crystal; symmetry; functional; remark; energy of mixing ΔE_mix (reference states: InGaO3 and InAlO3, both in space group R3c) [meV per atom]
ordered InAl0.5Ga0.5O3; R3; PBE; doubtful: it includes the strain energy of another functional's geometry; 3.211